First-principles data

Q: What does r2SCAN+rVV10 give for the band of the Ga-O stretch of O bonded to Ga and W (one mode per cell) at the reacting site before the step O-H* + O-WF5* → (O)2WF4* + HF (earlier: WF6 binds at O-H and loses F as HF) on a-InGaZnO₄ surface at a coverage of 6.9 OH/nm² (simulation cell of 1.2 nm²) (remark: one small patch, and a learned potential made the glass; less sure, as it couples to atoms that were held)?
A: The share of the named motion in the band is 62 %.